Simulation summary

With ωB97M-V without VV10//ωB97X-D3(BJ), we obtain for gaseous BMe3(PH3) (name: trimethyl(phosphine)boron) (remark: not checked against measurements) a mean static electronic polarizability of 12.7 Å³.

With PW6B95-D3(BJ)//ωB97X-D3(BJ), we obtain for the metathesis reaction MoOCl4 + Al(CH3)3 → MoO(CH3)Cl3 + Al(CH3)2Cl in the gas phase (remark: not checked against measurements) a transition-state enthalpy at 298 K (relative to the separated reactants, singlet path, step 2 of 2) of -45.5 kJ/mol.

Calculations on slip by 1/2[1-11] on (110) in Nb in Im-3m with PBEsol on r²SCAN geometries (remark: not checked against measurements) yield a unstable stacking fault energy (relaxed only along the normal) of 706 mJ/m².

With ωB97M-V//ωB97X-D3(BJ), we obtain for dissociative electron ionisation of an isolated SbCl2Br molecule into SbCl2⁺, atomic bromine and 2 outgoing electrons (remark: not checked against measurements) a thermochemical threshold energy at 0 K of 11.02 eV.

Calculations on the aqueous conversion of [RuF(OH)4(H2O)]⁻ (octahedral, triplet) to [RuF(OH)4]⁻ (trigonal bipyramidal, singlet) (liquid water as the balancing species) with PBE0-D3(BJ)/SMD//B3LYP-D4 with no outer waters (remark: not checked against measurements) yield a standard Gibbs energy change at 25 °C of 19.0 kJ/mol.

With r2SCAN, we obtain for the vacancy–N complex (V_Si–N_C) in 4H-SiC (4H structure, charge state -3, at the silicon site coordinated by 4 C at 1.88 to 1.89 Å and the carbon site coordinated by 4 Si at 1.88 to 1.90 Å) a Bader charge of Si (mean over 2 atoms 4.0 Å from the defect's centre) of 2.75 e.

With r²SCAN+rVV10, we obtain for a free-standing (100) film of 8 cation layers cut from rock salt (Fm-3m) MgO (2×2 cell, with 4 HF taken up on each face per 35 Å² cell) (remark: not checked against measurements; it may have no barrier to the lower form; sensitive to the arrangement of H; only metastable) a mean bond length of H2O bound to 1 cation (at the face with the higher vacuum level) of 1.98 Å and a mean Bader charge of H2O bound to 1 cation (at the face with the higher vacuum level) of 0.00 e.

With DD-PBE0, we obtain for the N_O defect in amorphous InGaZnO4 with a low mass density of 5.53 g cm⁻³ (O site with Ga–O = 1.85 Å and Zn–O = 1.87, 1.97 Å before defect formation) (remark: a learned potential made the glass; not checked against measurements, and a related check on crystals missed; a single hole may be bound too weakly; one site in one model) a transition level below conduction band (+1/0) of 1.44 eV, a transition level below conduction band (0/-1) of 0.37 eV, a transition level above valence band (+1/0) of 2.28 eV and a transition level above valence band (0/-1) of 3.35 eV.